VNa$_{3}$OS$_{3}$ (Pnma), temperature: 80 | r2SCAN+rVV10 | largest eigenvalue of κ$_{lat}$ (r2SCAN, phonon BTE, T = 80 K): 10.02 W/m-K | isotropic average of the lattice thermal conductivity tensor at 80 K without isotopic disorder (phonon Boltzmann equation, r2SCAN meta-GGA): 7.47 W/m-K | relative weight of four-phonon processes in the scattering of heat-conducting phonons at 80 K (r2SCAN Boltzmann transport): 4.4 % | Λ$_{50}$ at 80 K (phonon BTE, r2SCAN): 147.1 nm | phononic thermal conductivity κ$_{ph}$ parallel to the crystallographic a axis at 80 K from the BTE at the r2SCAN level: 10.02 W/m-K | lattice thermal conductivity along the b axis at 80 K (BTE, r2SCAN): 7.51 W/m-K